Calculated properties

PBEsol+DMFT predicts that AlHfRh$_4$Zn$_2$ (space group P4/mmm) has a maximum dynamically screened moment of a d shell in the paramagnetic state of 0.028 μ_B, a largest instantaneous d-shell magnetic moment of 1.122 μ_B and a QP mass enhancement of 1.076. PBEsol+DMFT predicts that Co3NiTe8 (space group R-3) has a maximum dynamically screened moment of a d shell in the paramagnetic state of 0.299 μ_B, a largest instantaneous d-shell magnetic moment of 1.392 μ_B and a QP mass enhancement of 1.440. PBEsol+DMFT predicts that Se$_2$Te$_2$VZr (space group P2/m) (using the ZrHfSe$_2$Te$_2$ cell parameters) has a maximum dynamically screened moment of a d shell in the paramagnetic state of 1.499 μ_B, a largest instantaneous d-shell magnetic moment of 2.238 μ_B and a QP mass enhancement of 2.470. PBEsol+DMFT predicts that GeV (space group P2$_1$3) has a maximum dynamically screened moment of a d shell in the paramagnetic state of 0.192 μ_B, a largest instantaneous d-shell magnetic moment of 1.911 μ_B and a QP mass enhancement of 1.295. PBEsol+DMFT gives T′-CuLa$_2$O$_4$ (space group I4/mmm) (+1% biaxial strain parallel to (001)) (remark: doubtful: the run may have ended in a false, metastable or unconverged electronic or spin state) a maximum dynamically screened moment of a d shell in the paramagnetic state of 0.132 μ_B, a largest instantaneous d-shell magnetic moment of 0.706 μ_B and a QP mass enhancement of 1.345. PBEsol+DMFT gives ClOV (space group Pmmn) a maximum dynamically screened moment of a d shell in the paramagnetic state of 1.969 μ_B and a largest instantaneous d-shell magnetic moment of 2.170 μ_B. PBEsol+DMFT predicts that Fe2ErSi2 (space group I4/mmm) (-1% biaxial strain in the (001) plane) has a maximum dynamically screened moment of a d shell in the paramagnetic state of 0.444 μ_B, a largest instantaneous d-shell magnetic moment of 1.735 μ_B and a QP mass enhancement of 1.492. PBEsol+DMFT predicts that AlCuMo (space group P4/nmm) has a maximum dynamically screened moment of a d shell in the paramagnetic state of 0.076 μ_B, a largest instantaneous d-shell magnetic moment of 1.733 μ_B and a QP mass enhancement of 1.067. PBEsol+DMFT gives NbO (space group Pm-3m) (at 7.5 GPa) a maximum dynamically screened moment of a d shell in the paramagnetic state of 0.112 μ_B, a largest instantaneous d-shell magnetic moment of 1.579 μ_B and a QP mass enhancement of 1.124. PBEsol+DMFT gives Ta2ZrMoP4 (space group P3m1) a maximum dynamically screened moment of a d shell in the paramagnetic state of 0.051 μ_B, a largest instantaneous d-shell magnetic moment of 1.740 μ_B and a QP mass enhancement of 1.024. PBEsol+DMFT gives cubic perovskite FeO$_3$Sr (space group Pm$\bar{3}$m) (+3% axial strain in the [001] direction) a maximum dynamically screened moment of a d shell in the paramagnetic state of 3.716 μ_B and a largest instantaneous d-shell magnetic moment of 3.882 μ_B. PBEsol+DMFT gives MoSi$_2$Zr$_3$ (space group Fmm2) a maximum dynamically screened moment of a d shell in the paramagnetic state of 0.129 μ_B, a largest instantaneous d-shell magnetic moment of 1.795 μ_B and a QP mass enhancement of 1.043. PBEsol+DMFT gives MoNTa (space group P4/nmm) a maximum dynamically screened moment of a d shell in the paramagnetic state of 0.086 μ_B, a largest instantaneous d-shell magnetic moment of 1.709 μ_B and a QP mass enhancement of 1.051. PBEsol+DMFT gives CaF$_6$Mn (space group R$\bar{3}$) (-3% axial strain in the [0001] direction) a maximum dynamically screened moment of a d shell in the paramagnetic state of 2.943 μ_B and a largest instantaneous d-shell magnetic moment of 3.091 μ_B. PBEsol+DMFT gives B$_2$Fe$_2$In (space group Cmmm) (using the Fe$_2$AlB$_2$ cell parameters) a maximum dynamically screened moment of a d shell in the paramagnetic state of 0.580 μ_B, a largest instantaneous d-shell magnetic moment of 1.735 μ_B and a QP mass enhancement of 1.855. PBEsol+DMFT predicts that AsMo$_3$P$_2$ (space group R32) has a maximum dynamically screened moment of a d shell in the paramagnetic state of 0.086 μ_B, a largest instantaneous d-shell magnetic moment of 1.729 μ_B and a QP mass enhancement of 1.101. PBEsol+DMFT predicts that Al$_3$MoSc$_2$ (space group R$\bar{3}$m) has a maximum dynamically screened moment of a d shell in the paramagnetic state of 0.178 μ_B, a largest instantaneous d-shell magnetic moment of 1.793 μ_B and a QP mass enhancement of 1.052. PBEsol+DMFT gives CoAu2In2 (space group P3m1) a maximum dynamically screened moment of a d shell in the paramagnetic state of 0.684 μ_B, a largest instantaneous d-shell magnetic moment of 1.508 μ_B and a QP mass enhancement of 1.790. PBEsol+DMFT predicts that Cu$_4$FeS$_4$ (space group I$\bar{4}$2m) (external pressure of 4.5 GPa) has a maximum dynamically screened moment of a d shell in the paramagnetic state of 2.728 μ_B and a largest instantaneous d-shell magnetic moment of 2.948 μ_B. PBEsol+DMFT gives Bi$_3$Co$_5$Mn$_3$Ru (space group Imm2) a maximum dynamically screened moment of a d shell in the paramagnetic state of 3.692 μ_B and a largest instantaneous d-shell magnetic moment of 3.810 μ_B. PBEsol+DMFT predicts that Cr$_2$O (space group P$\bar{3}$m1) (remark: not the ground state) has a maximum dynamically screened moment of a d shell in the paramagnetic state of 0.825 μ_B, a largest instantaneous d-shell magnetic moment of 2.185 μ_B and a QP mass enhancement of 1.906. PBEsol+DMFT predicts that O$_2$Ru (space group P4$_2$/mnm) ([100]–[001] shear strain: +3.38%) has a maximum dynamically screened moment of a d shell in the paramagnetic state of 0.688 μ_B, a largest instantaneous d-shell magnetic moment of 1.672 μ_B and a QP mass enhancement of 1.718. PBEsol+DMFT gives CrHf$_2$Mn$_3$ (space group R$\bar{3}$m) (+0.75% axial strain in the [1$\bar{1}$00] direction) a maximum dynamically screened moment of a d shell in the paramagnetic state of 1.221 μ_B, a largest instantaneous d-shell magnetic moment of 2.421 μ_B and a QP mass enhancement of 2.286. PBEsol+DMFT gives NbTa$_2$W$_2$ (space group I4mm) a maximum dynamically screened moment of a d shell in the paramagnetic state of 0.045 μ_B, a largest instantaneous d-shell magnetic moment of 1.718 μ_B and a QP mass enhancement of 1.020. PBEsol+DMFT gives Mo$_2$Si$_4$TaV (space group Pmm2) a maximum dynamically screened moment of a d shell in the paramagnetic state of 0.304 μ_B, a largest instantaneous d-shell magnetic moment of 1.888 μ_B and a QP mass enhancement of 1.180. PBEsol+DMFT gives awaruite (FeNi$_3$) (+2.4% biaxial strain parallel to (001)) a maximum dynamically screened moment of a d shell in the paramagnetic state of 2.584 μ_B and a largest instantaneous d-shell magnetic moment of 2.785 μ_B. PBEsol+DMFT predicts that GeMnSr (space group P4/nmm) has a maximum dynamically screened moment of a d shell in the paramagnetic state of 2.566 μ_B and a largest instantaneous d-shell magnetic moment of 3.000 μ_B. PBEsol+DMFT predicts that LiMn3S4F2 (space group P-3m1) (+1% uniaxial strain along [11-20]) has a maximum dynamically screened moment of a d shell in the paramagnetic state of 4.640 μ_B and a largest instantaneous d-shell magnetic moment of 4.678 μ_B. PBEsol+DMFT predicts that AlRhTaZn (space group F$\bar{4}$3m) has a maximum dynamically screened moment of a d shell in the paramagnetic state of 0.000 μ_B, a largest instantaneous d-shell magnetic moment of 1.195 μ_B and a QP mass enhancement of 1.024. PBEsol+DMFT predicts that TiIrAgGa (space group F-43m) has a maximum dynamically screened moment of a d shell in the paramagnetic state of 0.182 μ_B, a largest instantaneous d-shell magnetic moment of 1.567 μ_B and a QP mass enhancement of 1.107. PBEsol+DMFT gives Al$_2$Rh$_2$Sn (space group P$\bar{3}$m1) a maximum dynamically screened moment of a d shell in the paramagnetic state of 0.042 μ_B, a largest instantaneous d-shell magnetic moment of 1.107 μ_B and a QP mass enhancement of 1.050. PBEsol+DMFT gives LaNNi$_2$P (space group Cmcm) a maximum dynamically screened moment of a d shell in the paramagnetic state of 0.104 μ_B, a largest instantaneous d-shell magnetic moment of 1.062 μ_B and a QP mass enhancement of 1.373.